{"formula": "Al on Si's site with added H near the interface of nitrided SiO2 on the polar faces of 4H-SiC", "case": "0.5 Å into the 4H-SiC from interface 1, the Si face, (0001), of 4H-SiC against nitrided SiO2", "xc": "HISS", "remark": "one site in one model; its depth differs with its charge; not checked against measurements", "ΔE_rxn of passivation by atom exchange with molecular H2 (< 0 if exothermic, mid-gap Fermi level in 4H-SiC) [eV]": -0.96}
{"formula": "O vacancy with 2 added H atoms near the amorphous SiO2/amorphous InGaZnO4 interface", "case": "5.6 Å into the a-SiO2 from interface 2", "xc": "HISS", "remark": "one site in one model; the passivant doesn't stay bonded at the defect; includes a wider rearrangement of the stack; an unsure charge correction; its depth differs with its charge; not checked against measurements", "E_reaction (passivation, H2 reservoir) at EF = E_midgap of amorphous InGaZnO4, negative for exothermic [eV]": -4.08}
{"formula": "N dangling bond (backed by two Si) with added H near the interface of Si3N4 on the polar faces of GaN", "case": "N-face (000-1) GaN/a-Si3N4 interface 2, 4.6 Å into the Si3N4", "xc": "HSE06", "remark": "one site in one model; a lower structure may be missing; not checked against measurements", "ΔE(passivation) with H2 molecules as the source or sink of atoms, for εF at midgap in GaN (negative values exothermic) [eV]": -2.20}
{"formula": "O on N's site with added H near the interface of pseudomorphic Al0.25Ga0.75N on GaN(0001)", "case": "4.2 Å into the GaN from interface 1, the Ga face, (0001), of GaN against Al0.25Ga0.75N", "xc": "HISS", "remark": "one site in one model; the passivant doesn't stay bonded at the defect; not checked against measurements", "ΔE(passivation) with H2 molecules as the source or sink of atoms, for εF at midgap in GaN (negative values exothermic) [eV]": 1.24}